Calculations on Co2Rh3Pt2 (space group Cmmm, no. 65) with r²SCAN yield an electrons per atom (filled shells, Co 3d) of 7.6, a band centre from the Fermi level (filled shells, Co 3d) of -3.10 eV, an electrons per atom (filled shells, Rh 4d) of 8.2, a band centre from the Fermi level (filled shells, Rh 4d) of -3.00 eV, an electrons per atom (filled shells, Pt 5d) of 9.0 and a band centre from the Fermi level (filled shells, Pt 5d) of -3.49 eV.
With r²SCAN, we obtain for Nb9PdAs7 (space group P-6, no. 174) an electrons per atom (filled shells, Nb 4d) of 4.4, a band centre from the Fermi level (filled shells, Nb 4d) of -2.76 eV, an electrons per atom (filled shells, Pd 4d) of 9.1, a band centre from the Fermi level (filled shells, Pd 4d) of -4.05 eV, an electrons per atom (filled shells, As 4s) of 1.4 and a band centre from the Fermi level (filled shells, As 4s) of -12.28 eV.